First-principles data

1. HfO2:Pr (Pca2₁, 18.8% cation-site substitution, 4.69% of O sites vacant for charge balance), stress-free, one quasi-random Hf26Pr6O61 cell: r2SCAN+rVV10 (remark: the polar phase is strongly distorted) average dynamical charge of Pr, Born (transverse) 4.15 e, average dynamical charge of Hf, Born (transverse) 5.12 e, average dynamical charge of O, Born (transverse) -2.59 e